Simulation summary

ferroelectric orthorhombic zirconia, N$_{i}$ center by r2SCAN with HSE06 band edges (remark: a lower state may be missing; the host's gap may be too narrow) → (-1/-3) thermodynamic transition level above the valence band edge 3.45 eV, (-1/-3) thermodynamic transition level below the conduction band edge 2.05 eV
wurtzite GaN [P63mc], Cd on Ga's site by r2SCAN with HSE06 band edges (remark: may be too deep; the host's gap may be too narrow; this method missed its lab check) → (0/-1) thermodynamic transition level above the valence band edge 0.79 eV, (0/-1) thermodynamic transition level below the conduction band edge 2.42 eV; vs experiment: GaN (P63mc): defect level above the valence band = 550 meV, or 0.55 eV (for Cd, acceptor); GaN (wurtzite, P63mc): defect level above the valence band = 0.56 eV (for Cd, acceptor, Ga site)
zinc-blende CdS [F-43m], W on Cd's site by G0W0@r2SCAN + r2SCAN relaxation energies (remark: spin-orbit coupling matters here, and is left out; less sure for a partly filled d or f shell; a charge may not be stable; an unsure finite-size correction; not converged with the cell's size; not checked against measurements) → (+4/+3) thermodynamic transition level above the valence band edge 0.33 eV
N_O in a-InGaZnO$_{4}$ (cooling rate 270 K/ps), at an O site originally bonded to Ga at 1.87 Å, Zn at 2.03 Å, Zn at 2.05 Å, In at 2.26 Å by HSE06 (remark: a learned potential made the glass; not checked against measurements, and a related check on crystals missed; one site in one model) → (+1/-1) thermodynamic transition level above the valence band edge 1.42 eV
2H-MoSe$_{2}$ (monolayer, free-standing), defect: CN_Se by r2SCAN+rVV10 + SOC (remark: such values missed their lab check) → (+1/0) thermodynamic transition level above the valence band edge 0.61 eV, (+1/0) thermodynamic transition level below the conduction band edge 0.85 eV, CTL (+1/0) w.r.t. vacuum -4.87 eV, (0/-1) thermodynamic transition level above the valence band edge 1.37 eV, (0/-1) thermodynamic transition level below the conduction band edge 0.09 eV, CTL (0/-1) w.r.t. vacuum -4.11 eV
ordered Hf$_{0.5}$Zr$_{0.5}$O$_{2}$ [No. 65], Na$_{Hf}$ center by DD-RSH-CAM → (+1/0) thermodynamic transition level above the valence band edge 1.20 eV, (+1/0) thermodynamic transition level below the conduction band edge 5.25 eV, (0/-2) thermodynamic transition level above the valence band edge 1.84 eV, (0/-2) thermodynamic transition level below the conduction band edge 4.62 eV, (-2/-3) thermodynamic transition level above the valence band edge 1.94 eV, (-2/-3) thermodynamic transition level below the conduction band edge 4.51 eV
α-germanium telluride, Nb$_{Ge}$ center by HSE06 (remark: spin-orbit coupling matters here, and is left out; less sure for a partly filled d or f shell; this method missed its lab check) → (+1/0) thermodynamic transition level above the valence band edge 0.17 eV, (+1/0) thermodynamic transition level below the conduction band edge 0.56 eV
ordered Ge$_{0.25}$Si$_{0.75}$ [No. 115], Mn$_{i}$ center, an ordered alloy by DD-RSH-CAM (remark: a lower state may be missing; a less sure level; may be too deep; less sure for a partly filled d or f shell; a charge may not be stable; this method missed its lab check) → (+2/+1) thermodynamic transition level above the valence band edge 0.65 eV, (+2/+1) thermodynamic transition level below the conduction band edge 0.24 eV, (+1/0) thermodynamic transition level above the valence band edge 0.86 eV, (+1/0) thermodynamic transition level below the conduction band edge 0.03 eV
monoclinic hafnium oxide [No. 14], (Si$_{Hf}$ + N$_{i}$) complex, in its lowest form at each charge by r2SCAN (remark: not checked against measurements) → (+2/+1) thermodynamic transition level above the valence band edge 1.50 eV, pressure dependence of the (+2/+1) level above E$_{V}$, d(E$_{T}$ − E$_{V}$)/dP 6 meV/GPa, pressure coefficient of the (+2/+1) transition level relative to the conduction band, as depth below the CBM -1 meV/GPa
4H-SiC [P63mc], B on Si's site next to a vacancy of C, on the hexagonal site of C and the quasi-cubic site of Si, net spin 0 μB at charge +1 and 1 μB at charge 0, in a metastable form at charge +1 by r2SCAN (remark: this method missed its lab check) → (+1/0) thermodynamic transition level above the valence band edge 1.69 eV, (+1/0) thermodynamic transition level below the conduction band edge 0.92 eV
interstitial O in amorphous In-Zn oxide (In:Zn = 5:1), at a site where it rests at charge 0 as a peroxide ion, with O bonded to In at 2.11 Å, In at 2.27 Å, and O bonded to Zn at 2.15 Å, In at 2.23 Å, In at 2.23 Å by r2SCAN (remark: a learned potential made the glass; not checked against measurements, and a related check on crystals missed; one site in one model) → (0/-2) thermodynamic transition level above the valence band edge 0.64 eV
C_Se in free-standing monolayer 2H-WSe$_{2}$ under 2% biaxial tensile strain by r2SCAN+rVV10 (remark: such values missed their lab check) → (0/-1) thermodynamic transition level above the valence band edge 1.18 eV, (0/-1) thermodynamic transition level below the conduction band edge 0.27 eV, CTL (0/-1) w.r.t. vacuum -4.25 eV
O on B's site in free-standing monolayer h-BN by dielectric-dependent range-separated hybrid r2SCAN (remark: the same atoms are lower as another defect; such values missed their lab check) → (+1/0) thermodynamic transition level above the valence band edge 1.39 eV, CTL (+1/0) w.r.t. vacuum -6.45 eV, (0/-1) thermodynamic transition level above the valence band edge 4.85 eV, CTL (0/-1) w.r.t. vacuum -2.99 eV
galena (PbS) [Fm-3m], interstitial Ta by HSE06 + a hydrogenic model with r2SCAN's band mass (remark: a lower state may be missing; spin-orbit coupling matters here, and is left out; less sure for a partly filled d or f shell; this method missed its lab check) → (+4/+3) thermodynamic transition level above the valence band edge 0.79 eV, (+4/+3) thermodynamic transition level below the conduction band edge 0.02 eV, (+3/+2) thermodynamic transition level above the valence band edge 0.80 eV, (+3/+2) thermodynamic transition level below the conduction band edge 0.00 eV, (+2/+1) thermodynamic transition level above the valence band edge 0.80 eV, (+2/+1) thermodynamic transition level below the conduction band edge 0.00 eV
phosphorus adatom on free-standing single-layer phosphorene by r2SCAN+rVV10 + SOC (remark: such values missed their lab check) → (+1/0) thermodynamic transition level above the valence band edge 0.23 eV, (+1/0) thermodynamic transition level below the conduction band edge 0.80 eV, CTL (+1/0) w.r.t. vacuum -4.96 eV, (0/-1) thermodynamic transition level above the valence band edge 0.98 eV, (0/-1) thermodynamic transition level below the conduction band edge 0.05 eV, CTL (0/-1) w.r.t. vacuum -4.21 eV
beta-silicon nitride, Ti$_{Si}$ center, net spin 1 μB at charge -1 and 2 μB at charge -2 by DD-r2SCAN → (-1/-2) thermodynamic transition level above the valence band edge 5.90 eV, (-1/-2) thermodynamic transition level below the conduction band edge 1.05 eV